Al3PdCa3Ge2 (P-62m, No. 189) / LDA / density of states within about 0.4 eV of the Fermi level 0.396 states/eV per atom
Ni4HfMg (F-43m, No. 216), neutral Hf_Mg, 24-atom cell, from the pure elements / r2SCAN+rVV10 / formation energy -0.51 eV
VNb2CN2 (P3m1, No. 156), F_C (6-fold site), 1 in 8 / PBEsol / density of states within about 0.4 eV of the Fermi level 0.416 states/eV per atom
TiRu6Si5 (Cmmm) / vdW-DF3-opt1 (remark: doubtful: it includes the strain energy of another functional's geometry) / formation energy -0.69 eV/atom
PdV (P4/mmm, No. 123) / PBEsol / elastic Debye temperature 466.5 K
InCaCsBr6 (11-20) surface (P312, No. 149), 14.4 Å film / PBEsol / surface energy 0.14 J/m2
In3Y4Mg (100) surface (I4/mmm, No. 139), 10.5 Å film / HSE06 (remark: doubtful: it includes the strain energy of another functional's geometry) / surface energy 0.99 J/m2
alpha-Ta5Si3 (I4/mcm, No. 140), Pb_Si (9-fold site), 16.7% Pb / BEEF-vdW / density of states within about 0.4 eV of the Fermi level 0.400 states/eV per atom
ZrY2N3 (10-10) surface (P-3m1, No. 164), 11.6 Å film / r2SCAN / work function 3.44 eV
Sr2Ca2In2N (I41/amd), (110) surface, 9.1 Å film / HSE06 / work function 2.52 eV
Al4Co5W (P4/mmm, No. 123) / PBEsol / density of states within about 0.2 eV of the Fermi level 0.474 states/eV per atom
Rh4La2MgSi3 (P-4m2, No. 115) / LDA / density of states within about 0.4 eV of the Fermi level 0.608 states/eV per atom